Calculated properties

Re on Mo's site beside O on Te's site in free-standing monolayer 2H-MoTe2 | DFT-HSE06 (remark: not checked against measurements) | binding energy (positive if they attract) (between neutral defects): -0.03 eV
sinoite (disilicon dinitride oxide), Mn on the Si site (MnSi), charge -1, spin 2, about C1 symmetry, nucleus: Si with 1 O at 1.62 Å and 3 N at 1.68 to 1.74 Å, 3.01 Å from the atom with the most spin | DFT-HSE06 (remark: the isotropic part lacks core polarization) | principal ²⁹Si hyperfine value (smallest in size): -5.98 MHz | principal ²⁹Si hyperfine value (middle in size): -6.49 MHz | principal ²⁹Si hyperfine value (largest in size): -8.39 MHz
product complex for the gas-phase abstraction reaction Zn(CH3)2 + NH2 → Zn(CH2)(CH3) + NH3, doublet | ωB97X-D3(BJ) | C-H distance (bond that the reaction breaks): 3.20 Å | C-H Mayer bond order (bond that the reaction breaks): 0.00 | N-H distance (bond that the reaction forms): 1.01 Å | N-H Mayer bond order (bond that the reaction forms): 0.98
HfC in Fm-3m, Zn migration by the vacancy mechanism, on Hf's site, paired with a vacancy of Hf | PBEsol on r²SCAN geometries (remark: not checked against measurements) | solute-vacancy binding energy (positive if they attract): 3.19 eV
Al3Ni2 in #164, vacancy-mediated migration of Fe, on Ni's site, paired with a vacancy of Ni | DFT-r2SCAN | Bader charge of Fe (in the lowest state): -2.99 e | magnetic moment of Fe (in the lowest state): 1.51 μB | relaxation volume (in the lowest state): 0.2 Å³ | shortest Fe-Al distance (in the lowest state): 2.41 Å | shortest Fe-Ni distance (in the lowest state): 2.75 Å
Ge4Se3S in P-1, interstitial P, an ordered alloy | DFT-HSE06 (remark: a lower state may be missing; a further charge may be stable; this method missed its lab check) | lowest stable charge: -1 e
monoclinic hafnium(IV) oxide, Sc–Cu complex (Sc_Hf–Cu_i), charge -1, spin 1/2, about C1 symmetry, nucleus: Hf with 7 O at 2.03 to 2.28 Å, 4.35 Å from the atom with the most spin | PBEsol on HSE06 geometries (remark: this charge is never the stable one) | net spin on the atom (in its Voronoi cell): 0.023 electrons
boron nitride (BN) in #216, PKA on the B sublattice, bonded to 4 N, 184-atom cell at 0 K, kicked along [1 1 0.17], 28° from pointing at a bonded neighbour, on a line that passes 0.3 Å from the B atom 2.5 Å ahead, one trajectory after a recoil of 51.4 eV | PBEsol on r²SCAN geometries (remark: not checked against measurements) | potential energy over the perfect crystal's (at the trajectory's highest frame): 39.40 eV
interstitial H near the interface of Al2O3 on cation-terminated In0.5Ga0.5As(001), 0.4 Å into the amorphous Al2O3 from interface 1, the upper cation-terminated (001) face of In0.5Ga0.5As against Al2O3, bonded to 1 O at charge +1, bonded to 1 In at charge -1 | HISS (remark: one site in one model; one charge is only metastable; the H stays a proton, with its electrons on the stack's own atoms; a charge may be bound only by the small cell; the same calculation in HSE06 missed its lab check) | transition level above valence band of In0.5Ga0.5As (+1/0): 1.81 eV
aqueous cleavage of the Sn-O bond of Sn(OH)3-OZn(OH)(H2O)2 (a cluster model of an oxide of In, Ga, Zn or Sn, such as IGZO or ITO) by HF with H3O⁺, 3 further explicit waters, etchant at 1 mol/L, its parts already together, a path on which the metal first binds the new group | ωB97M-V/SMD//B3LYP-D4 (remark: this method missed its lab check; includes the metal's uptake of water; the metal may hold too few waters; forms with a further bridge, which can be much lower, were left out) | Gibbs energy of the reactant complex relative to the separated reactants (25 °C): -165.9 kJ/mol | Gibbs energy of the first transition state relative to the separated reactants (Sn-F forms, 25 °C): -135.1 kJ/mol | Gibbs energy of the second intermediate relative to the separated reactants (with the bond whole and a new group other than water on the metal, 25 °C): -163.4 kJ/mol
added Co atom in a-Y2O3, mean over cells' lowest sites | DFT-r2SCAN (remark: not checked against measurements; a learned potential made the glass; charge or spin leaves the guest in some cells) | transition level above valence band (0/-1): 3.66 eV
aqueous oxidation of the Si-Ge bond of SiH-Ge at a corner of a ten-atom cage cut from silicon and capped with H, as on a (111) face, with Si elsewhere (a cluster model of SiGe) by peracetic acid, 3 further explicit waters, etchant at 1 mol/L, one-step oxidation | ωB97M-V/SMD//B3LYP-D4 (remark: this method missed its lab check; ωB97M-V's barriers for Ge and SiGe are far above those from measured etch rates) | gas-phase electronic part of the Gibbs energy barrier at 25 °C: 129.1 kJ/mol | continuum solvation part of the Gibbs energy barrier at 25 °C: -63.2 kJ/mol | zero-point part of the Gibbs energy barrier at 25 °C: -1.4 kJ/mol | thermal enthalpy part of the Gibbs energy barrier at 25 °C: 2.0 kJ/mol | entropic (-TΔS) part of the Gibbs energy barrier at 25 °C: 53.9 kJ/mol
interstitial Ir atom in organosilicate glass (SiCOH) with a single methyl group per Si, charge 0, mean over cells' lowest sites | DD-PBE0 on r²SCAN geometries (remark: not checked against measurements; the glass is a bond-switching model) | solution energy (against a free Ir atom): -1.99 eV
inward migration of O at the N-terminated (10-11) surface of ε-TaN, the most weakly bound atom of an adsorbed layer of 4.8 O atoms/nm² (4 per cell), with the others left on the surface, from its most stable site up to 2.15 Å deep to that 2.15 to 4.3 Å deep | rev-vdW-DF2 + harmonic transition-state theory (remark: not checked against measurements; metastable, as a structure with another adatom moved lies lower; the saddle leads to a state with a displaced host atom) | log10 of the rate constant in s⁻¹ (200 °C): -16.2 | log10 of the rate constant in s⁻¹ (300 °C): -11.0 | log10 of the rate constant in s⁻¹ (400 °C): -7.4
aqueous cleavage of the Si-B bond of SiH2(OH)-BH3⁻ (a cluster model of boron-doped silicon) by HF2⁻ with NH4⁺, 3 further explicit waters, etchant at 1 mol/L, its parts already together, direct path with no adduct | ωB97M-V/SMD//B3LYP-D4 (remark: this method missed its lab check; no saddle was found, so a constrained structure stands in for it) | electronic energy of the second transition state relative to the separated reactants (Si-F forms and Si-B breaks): -6.1 kJ/mol
SiH3 adsorbed on a MnP-type RhSi(011) slab (axes b < a < c), Si-terminated and precovered with 15.2 Si per nm², 1.58 nm² cell | rev-vdW-DF2 (remark: this method missed its lab check on clean surfaces) | formation energy (against SiH4(g) and H2(g)): -0.74 eV
the reaction CF3CHO* → CF3CO* + H* on Ir(100) | RPBE//rev-vdW-DF2 (remark: not checked against measurements) | reaction energy (each species adsorbed separately): -0.84 eV
reaction Sc(Me-amd)3* → Sc(CH3NC(CH3)NCH2)(Me-amd)2* + H* on Al/Sc-terminated Al3Sc(111) precovered with 10.3 Sc per nm², 2.03 nm² cell, Me-amd: N,N'-dimethylacetamidinate | RPBE//rev-vdW-DF2 (remark: the barrier may be too high, as the path starts above the reactants' lowest state; the surface itself rearranges) | energy of the transition state relative to the gas-phase reactant: -1.78 eV
bare Pd(111), surface Pd atom (bonded to 9 Pd, and to O of the adsorbate; level with the adsorbate-free surface's top heavy atom) beside intact adsorbed acetylacetone (enol), coverage 0.95 per nm² | PBEsol ΔSCF on r²SCAN+rVV10 geometries (remark: its lab check passed, but had no case like this) | core-level Pd 3d5/2 binding energy (from the Fermi level, calibrated to one measured line): 335.08 eV | core-level Pd 3d5/2 binding-energy shift (relative to the substrate's own line): 0.00 eV
normal Si-Si bond close to the Si(001)/SiO2 interface in model 2, 1.9 Å into the Si from interface 1, total charge +1, reaction: Si-H-Si → Si-Si + H on a nearby anion | HSE06 + transition-state theory with a kT/h prefactor (remark: one path at one site in one model; not checked against measurements) | log10 of the zero-point-corrected forward rate per second (at 125 °C): -4.8 | log10 of the zero-point-corrected forward rate per second (at 400 °C): 2.7
second intermediate (Int2) for OH⁻ attack on SiF3-N(CH3)2 (a cluster representing SiCN) leading to Si–N bond rupture in water, 3 further explicit waters, etchant at 1 mol/L, associative path; at this point: adduct | B3LYP-D4/C-PCM | Si-N distance (bond to the leaving group): 1.997 Å | Si-O distance (new bond): 1.614 Å | angle between the new bond and the bond to the leaving group: 94 degrees
H interstitial near the HfO2–Ge(001) interface, 5.3 Å into the Ge from interface 2, the lower (001) face of Ge against HfO2, bonded to 2 Ge at charge +1, bonded to 1 Ge at charge -1 | DFT-HSE06 (remark: one site in one model; its depth differs with its charge) | net spin moment (charge state +1): 0.00 μB | length of the H atom's shortest bond, to Ge (charge state +1): 1.658 Å | intrinsic atomic orbital (IAO) charge of the H atom (charge state +1): -0.10 e
zinc-blende InSb in F-43m, interstitial Pd | r²SCAN+rVV10 | Bader charge of the Pd atom (defect charge 0): -0.43 e
alpha-Al2O3 in R-3c, Ca on Al's site next to Ge on Al's site, charge +1, spin 1/2, about C1 symmetry, nucleus: Ge with 6 O at 1.88 to 1.92 Å, part of the defect, 5.3 Å from the atom with the most spin | DFT-HSE06 | quadrupole coupling eQVzz/h of ⁷³Ge: -4.23 MHz | field-gradient asymmetry η: 0.61 | net spin on the atom (in its Voronoi cell): 0.000 electrons
free-standing (100) slab of polar orthorhombic (Pca21) ZrO2 with 6 cation layers, polar axis c, 1×2 cell, bare, doped with 2 Dy for Zr and 1 O vacancy per 51 Å² cell, dopants in the outermost cation layer | one-shot HSE06 on r²SCAN+rVV10 orbitals and geometries (remark: not checked against measurements; the doped film is only metastable) | solution energy (taking up bixbyite Dy2O3 and giving off monoclinic ZrO2): 0.245 eV per Dy
4-layer GaSe with AbbA BccB CbbC AccA stacking, sites lettered from the bottom, anions in capitals | HSE06 on r²SCAN+rVV10 geometries (remark: not checked against measurements) | share of the conduction band minimum on layer 1 from the bottom: 19 % | share of the conduction band minimum on layer 2 from the bottom: 31 % | share of the conduction band minimum on layer 3 from the bottom: 31 % | share of the conduction band minimum on layer 4 from the bottom: 19 %
InGaZnO4 (amorphous, low density, 4.75 g/cm³), Ga atom (bonded to 4 O; 3.39 Å from the defect) at an O vacancy holding two H (charge 0; as two H on metals; the missing O was bonded to 1 In and 3 Zn; nearest metals Zn at 1.8 Å, In at 1.9 Å, Zn at 2.0 Å, Zn at 3.2 Å and Zn at 3.2 Å) | DFT-r2SCAN (remark: such values missed their lab check; a learned potential made the glass; includes a lasting rearrangement of the glass) | quadrupole coupling C_Q of ⁷¹Ga: 15.1 MHz | field-gradient asymmetry η: 0.65
gas-phase dissociative electron attachment e⁻ + ZrH(vinyl)3 → ZrH(vinyl)2⁻ (rearranged) + C2H3 | CCSD(T)//ωB97X-D3(BJ) (remark: not checked against measurements; a ground state's spin is unsure) | thermochemical threshold energy at 0 K: 2.73 eV
gas-phase dissociation SeH(NiPr2)⁻ (in loosely held pieces) → SeH + NiPr2⁻ | ωB97M-V//ωB97X-D3(BJ) (remark: not checked against measurements) | dissociation energy at 0 K: 1.79 eV
CH3CHCHNCH3 adsorbed on Al/Cu-terminated θ-CuAl2(101) | optB88-vdW//rev-vdW-DF2 (remark: the same calculation in rev-vdW-DF2 missed its lab check) | formation energy (against CH4(g), NH3(g) and H2(g)): 3.00 eV
TiSi2 in Cmcm, Ga on Si's site, the lowest of the inequivalent sites, rich limits set by the pure elements or spontaneous vacancies, ignoring other compounds | PBEsol on r²SCAN geometries (remark: not checked against measurements) | solution energy (Ti-rich, Ga from bulk Ga): -0.87 eV | solution energy (Si-rich, Ga from bulk Ga): 0.14 eV
AlN (P63mc) with Sn on 2.78% of the Al sites (1.3×10²¹ cm⁻³), periodic array of neutral dopants, at the undoped r2SCAN lattice, no spin-orbit coupling | DFT-r2SCAN (remark: not checked against measurements; the conduction band edge is ill-defined) | shift on doping of the lowest level into which the conduction band edge splits (minority spin): -0.690 eV | spectral weight of the lowest level into which the conduction band edge splits (minority spin): 54 % | shift on doping of the second-lowest level into which the conduction band edge splits (minority spin): 0.469 eV | spectral weight of the second-lowest level into which the conduction band edge splits (minority spin): 44 %